formula & space group & case & theory & remark & result \\
\hline
the aqueous cleavage of the Sn-N bond of Sn(OH)3-NHSn(OH)3 (a cluster model of the oxidised surface of a nitride of Sn) by H2O2 (keeping its O-O bond) & - & 3 further explicit waters, etchant at 1 mol/L, a path on which the metal first binds the new group & PBE0-D3(BJ)/SMD//B3LYP-D4 & this method missed its lab check; the change with temperature is unreliable; a lower path may exist; the metal has fewer neighbors than in many solids, so may react far more easily than its film; the metal may hold too few waters; ωB97M-V's barriers on metals are below measured ones; forms with a further bridge, which can be much lower, were left out & log10 of the Eyring rate per bond in s⁻¹ (80 °C, 1 mol/L of etchant) -2.7 \\
amorphous SiO2 with 4.1 OH per nm² & - & etch step (*O)2Si(OH)2 + H2O(g) + H2O(g) → (*O)Si(OH)3 + *OH + H2O(g) (H2O breaking the Si-O back bond, with a second H2O as the proton's relay), at a site where one Si atom starts bonded to O at 1.60, O at 1.63, O at 1.64, O at 1.64 Å, 1.45 nm² cell & transition-state theory on rev-vdW-DF2//r²SCAN+rVV10 & r2SCAN+rVV10 missed its lab check on barriers; a higher saddle may lie on the way; one patch of a glass that a learned potential made; one site of one small amorphous model; the surface is metastable, as it has a lower form & log10 of the rate constant of crossing the barrier in s⁻¹ (from the adsorbed state, 25 °C) -9.3; log10 of the rate constant of crossing the barrier in s⁻¹ (from the adsorbed state, 250 °C) -1.2; log10 of the rate constant of crossing the barrier in s⁻¹ (from the adsorbed state, 600 °C) 3.0 \\
wurtzite zinc(II) oxide & - & fluorine–nitrogen defect pair (F_O–N_O), charge 0, atom: N with 4 Zn at 1.88 to 1.94 Å, part of the defect & r2SCAN meta-GGA & - & Bader charge of N (ground state) -1.48 e \\
amorphous Ga-Zn oxide (Ga:Zn = 1:2) & - & H atom (neighbours Ga at 1.69 Å (which has 3 O), Zn at 1.71 Å (3 O); nearest O at 2.73 and 2.81 Å) at an O vacancy holding one H (charge 0; as H on metal; the missing O was bonded to 2 Ga and 1 Zn; nearest metals Zn at 1.6 Å, Ga at 1.8 Å, Zn at 3.0 Å, Ga at 3.0 Å and Zn at 3.4 Å) & r2SCAN meta-GGA & not checked against measurements; a learned potential made the glass; this form is never the stable one in HSE06 & isotropic ¹H hyperfine coupling 2.1 MHz; principal ¹H hyperfine value (smallest in size) 1.3 MHz; principal ¹H hyperfine value (middle in size) 1.7 MHz; principal ¹H hyperfine value (largest in size) 3.5 MHz \\
interstitial C solute at an asymmetric Σ23 40.5° grain boundary in bcc Mo with (5 -14 3)/(-5 -13 6) boundary planes & - & site ranked 3 of 82 from the most stable by a learned potential, 0.66 solute atoms per nm² & RPBE & not checked against measurements & segregation energy from its most stable site in bulk Mo (negative if bound) -2.10 eV \\
YGaI & P-3m1 & r2SCAN structure & HSE06 hybrid DFT & without dispersion, so weakly bound layers or chains may lie too far apart; its Fermi surface is small, so slight doping could change this greatly & product ρλ of resistivity and mean free path (constant mean free path, along a) 126 ×10⁻¹⁶ Ω m²; product ρλ of resistivity and mean free path (constant mean free path, along c) 385 ×10⁻¹⁶ Ω m²; product ρλ of resistivity and mean free path (constant mean free path, from the conductivity's mean over directions) 163 ×10⁻¹⁶ Ω m² \\
Si (silicon) & #227 & ordered alloy formed by replacing 1 out of every 8 Si atoms with C, neutral Si7C cell of symmetry P-43m, in tension along [111], other stresses relaxed & RPBE & - & true tensile stress (at 11.9% tensile strain) 16.2 GPa; true tensile stress (at 12.5% tensile strain) 16.1 GPa; true tensile stress (at 13.1% tensile strain) 15.5 GPa; true tensile stress (at 13.8% tensile strain) 15.0 GPa; true tensile stress (at 15% tensile strain) 12.8 GPa \\
gas-phase reaction Cd(OH) → Cd + OH & - & - & r²SCAN-D4//PBE0-D3(BJ) & not checked against measurements & bond dissociation enthalpy at 298 K 152.5 kJ/mol \\